Q: What does r²SCAN give for lammerite-β (Cu3(AsO4)2) in P21/c?
A: The conduction-band effective mass along c is 2.3 m_0 and the conduction-band effective mass along b is 4.0 m_0.

Task: estimate the r²SCAN result for Zr3Tc2Au intermetallic in No. 123.
Answer: n(Zr 4d) per atom summed over filled states 3.0, centroid of the occupied Zr 4d PDOS (E_F = 0) -2.31 eV, n(Tc 4d) per atom summed over filled states 6.3, centroid of the occupied Tc 4d PDOS (E_F = 0) -2.02 eV, n(Au 5d) per atom summed over filled states 9.5 and centroid of the occupied Au 5d PDOS (E_F = 0) -5.44 eV

Task: estimate the r²SCAN+rVV10 result for KSc(C2O4)2·2H2O in No. 180.
Answer: E_form -1.62 eV atom⁻¹

Q: What does r²SCAN give for FeIr2Pt intermetallic in No. 10?
A: The theoretical band gap with SOC is 0.00 eV.